DFT results

[r²SCAN] alpha-magnesium, under an applied pressure of 1 GPa: ρλ along the c-axis = 9.561 10⁻¹⁶ Ω m²
[GGA-PBEsol] rhombohedral Cu2AgAl2 intermetallic [R-3m, rhombohedral]: ρλ along the c-axis = 10.64 10⁻¹⁶ Ω m²
[GGA-PBE] tetragonal yttrium gold phosphide YAu2P2 [I4/mmm, tetragonal]: ρλ along the c-axis = 6.673 10⁻¹⁶ Ω m²
[GGA-PBEsol] AlB2-type hafnium diboride [P6/mmm, hexagonal], under an applied pressure of 16 GPa: ρλ along the c-axis = 22.63 10⁻¹⁶ Ω m²